Simulation summary

Crystal; Symmetry; Functional; Remark; Result
monoclinic Zn₃Cd₃S₄Se₂; Cm, No. 8; Stillinger-Weber (force field); -; "Hill shear modulus 35.44 GPa; modulus of elasticity (Hill average) 90.80 GPa; Poisson's ratio (Hill) 0.281; polycrystalline P-wave velocity 4.882 km s⁻¹; vt (polycrystal) 2.695 km s⁻¹; ΘD (elastic) 313.3 K"
V2MnBr6; C2/m; rVV10; not the ground state; "Hill shear modulus 12.85 GPa; modulus of elasticity (Hill average) 33.07 GPa; maximum local spin moment 4.536 Bohr magnetons; Poisson's ratio (Hill) 0.286"